Simulation summary

(001)-oriented tetragonal MgPt<sub>5</sub>As surface (#123); RPBE (remark: on (001), next to Pt); energy of O2's fragments side by side in RPBE -0.09 eV